r²SCAN+rVV10 gives a neutral V_Te center (site 1 of 3) in monoclinic PdTa2Te6 (space group C2/m) (periodic cell with 27 atoms) a density of states within about 0.4 eV of the Fermi energy of 0.376 states/eV per atom.
r2SCAN predicts that Ti substituting for Hf in HfGeO4 (space group P4/nbm) (1 in 8) has a ΔE_sub of 2.53 eV.
vdW-DF2 gives hexagonal Sc3Pd2In3 (space group P-62m) a density of states within about 0.4 eV of the Fermi energy of 0.627 states/eV per atom.
HSEsol predicts that a neutral V_In center (site 2 of 4) in monoclinic EuAg4In8 (space group C2/m) (periodic cell with 26 atoms) has a density of states within about 0.4 eV of the Fermi energy of 0.294 states/eV per atom, a spin polarisation of the electronic states near the Fermi level of 0.49 %, a total spin magnetic moment of the cell of 14.19 Bohr magnetons and a maximum atom-resolved spin moment of 7.011 Bohr magnetons.
PBEsol predicts that an Ag_Bi center in tetragonal La2BiO2 (space group I4/mmm) (substitution level 1/5) has a ΔE_sub of 1.38 eV.
r2SCAN predicts that a Mo_Ta center in cubic K4Ta3BiO12 (space group Im-3m) (substitution level 1/6) has an a-axis length of 8.090 Å, an average of the 6 shortest interatomic distances from the doping site of 1.934 Å and a per-atom volume change ΔV/V0 of 1.237 %.
PBEsol gives a neutral V_As center (site 1 of 2) in monoclinic Ga6AlP5As2 (space group Cm) (periodic cell with 42 atoms) (remark: doubtful) a total spin magnetic moment of the cell of 0.193 Bohr magnetons and a maximum atom-resolved spin moment of 0.027 Bohr magnetons.
r2SCAN gives a neutral Cu_Au center (next to 10 Au and 2 Cu) in tetragonal Au8Cu (space group I4/mmm) (periodic cell with 27 atoms) a mean radial displacement of the defect's first coordination shell (positive outward) of -0.052 Å and a max. displacement of host atoms of 0.151 Å.
HSE06 gives tetragonal BaScSi (space group P4/nmm) (remark: doubtful: it includes the strain energy of another functional's geometry) a formation energy of -0.54 eV/atom.
optB88-vdW predicts that a (0001)-oriented surface of rhombohedral FeCo4 (space group R-3m) (8.0 Å thick film) has an E_vac − EF of 4.02 eV.
PBEsol predicts that a Zn_Ga center (site 3 of 5) in orthorhombic InGa5As4Sb2 (space group Pmm2) (substitution level 1/10) has a ΔE_sub of 0.37 eV.
PBEsol predicts that the (010) surface of Y2S2Se (space group Immm) (10.7 Å film) has an electron affinity (EA) of 3.86 eV.
vdW-DF-cx predicts that a Zn_Au center in tetragonal Sc3CoAu2 (space group P4/mmm) (25% Zn substitution) (remark: doubtful) has a total spin magnetic moment of the cell of 0.931 Bohr magnetons.
PBEsol predicts that rhombohedral VMo2C2 (space group R-3m) has an elastic stiffness constant C33 of 475.7 GPa, an elastic stiffness constant C44 of 103.4 GPa, a ν (Hill average) of 0.304, a polycrystalline longitudinal elastic wave velocity vl of 7.657 km s⁻¹, a polycrystalline transverse sound velocity of 4.062 km s⁻¹ and an elastic Debye temperature θD of 611.2 K.
LDA gives a (10-11)-oriented surface of hexagonal ScCr6Ge6 (space group P6/mmm) (7.6 Å thick film) (remark: doubtful: the cells may be in different spin or electronic states, so their differences needn't come from the stated change) a magnetic moment per atom of 0.33 Bohr magnetons per atom.
r2SCAN gives a Br_I center in vacancy-ordered double perovskite cesium hexaiodotellurate (substitution level 1/24) an a-axis length of 11.87 Å, a mean nearest-neighbor distance dNN of the dopant site of 2.751 Å and a per-atom volume change ΔV/V0 of -0.630 %.
r2SCAN predicts that hexagonal Hf12Ga3SiC8 (space group P-62m) (distant dopant pair) has a closest separation of the Si atom pair of 6.717 Å.
r2SCAN predicts that a N_O center (site 1 of 3) in monoclinic CaRuBi2O8 (space group P2/m) (substitution level 1/16) has a ΔE_sub of 4.45 eV.
PBEsol predicts that Al substituting for Mg in BaMg2Au4Zn (space group R-3m) (12.5% Al) has a density of states within about 0.4 eV of the Fermi energy of 0.382 states/eV per atom.
vdW-DF-cx predicts that a neutral Al_Sc center (site 2 of 4) in monoclinic YSc4AlN6 (space group Pm) (24-atom supercell, referenced to the pure elements) (remark: doubtful: it includes the strain energy of another functional's geometry) has an energy of formation of 2.07 eV.
PBEsol gives Bi substituting for Se in MgAgSe2O6 (space group C2/m) (1 in 6) a ΔE_sub of 0.99 eV.
HSE06 gives a (010)-oriented surface of monoclinic CuInSTe (space group Cc) (12.4 Å thick film) a surface energy per unit area of 0.34 J m-2.
HSE06 gives HfSnPt2Se8 (space group P-1) a density of states within about 0.4 eV of the Fermi energy of 0.119 states/eV per atom.
BLYP predicts that a (101)-oriented surface of tetragonal Hf4FePt (space group P4/mcc) (8.3 Å thick film) (remark: doubtful: it includes the strain energy of another functional's geometry) has a surface energy per unit area of 1.33 J m-2.